Computed values

MS1 predicts that the (100) surface of Ni2Si [P4/nmm] (8.5 Å film) has a calculated band gap of 0.00 eV. In the lab, bulk Ni2Si (Pnma) shows a band gap of 0 eV (metallic, no gap).
rVV10 gives a sheet of Li2HfCl6 [R-3] (1 layer) a calculated band gap of 4.18 eV.
HSE06 hybrid DFT gives MnFeCo2Ni6 [No. 11] a calculated band gap of 0.00 eV.
r2SCAN meta-GGA predicts that a (001) film of Ti2Co (about 10 Å thick ({100} on the underlying cubic axes)) has a calculated band gap of 0.00 eV.
HSE06 hybrid DFT predicts that a (110) slab of SnSe [No. 87] (slab thickness = 12.1 Å) has a calculated band gap of 1.82 eV. In experiments on bulk SnSe (phase not stated), the band gap is 0.9 eV (indirect, bulk).
HSE06 hybrid DFT predicts that a film with its surfaces parallel to the (110) planes of NiAu2Zn (ca. 8 Å thick, outermost gold exchanged for copper) has a calculated band gap of 0.00 eV.
HSEsol gives a (11-20) slab of ordered In0.4Al0.6P [No. 160] (slab thickness = 6.0 Å) a calculated band gap of 1.25 eV.
DFT (PBEsol) predicts that a (010) slab of Sc6IrCo5 [No. 65] (slab thickness = 13.1 Å) has a calculated band gap of 0.00 eV.
HSE06 hybrid DFT gives a (110) slab of WVO4 [No. 109] (slab thickness = 7.1 Å) a calculated band gap of 0.00 eV.
HSE06 hybrid DFT gives the (110) surface of NiMoO4 [Cmcm] (9.4 Å film) a calculated band gap of 3.03 eV. When bulk NiMoO4 (C2/m) is measured, the optical gap is 2.81 eV (powder, UV-Vis diffuse reflectance).
BEEF-vdW predicts that Ti5Co3Al2 [No. 123] has a calculated band gap of 0.00 eV.
HSE06 hybrid DFT gives a (001) slab of NbIr [No. 51] (slab thickness = 4.8 Å) a calculated band gap of 0.00 eV. When bulk NbIr (phase not stated) is measured, the band gap is 0 eV (a metal, no gap).
DFT-LDA gives TiGe2 [No. 11] a calculated band gap of 0.00 eV. In experiments on TiGe2 (Fddd), the band gap is 0 eV (metallic, no gap).
HSE06+D3 gives a two-dimensional structure of GaSF [No. 58] (1 layer thick) a calculated band gap of 5.10 eV.
HSE06 hybrid DFT predicts that a (100) slab of LaAu2ZnGa [No. 119] (slab thickness = 8.6 Å) has a calculated band gap of 0.00 eV.
DFT-LDA predicts that a (100) slab of PtGeS [No. 29] (slab thickness = 5.9 Å) has a calculated band gap of 0.97 eV.